Calculated properties

Formula & Symmetry & Theory & Calculated smallest direct gap [eV] \\
\hline
PbSi2O6 & P-31m & r²SCAN+rVV10 & 1.84 \\